Simulation summary

| formula | space group | system | theory | remark | number of unpaired electrons per defect of charge 0 | number of unpaired electrons per defect of charge -1 |
|---|---|---|---|---|---|---|
| MgCdSi2P4 | I-4 | C on P's site | r2SCAN with HSE06 band edges | further charges may be stable | 1 | 0.00 |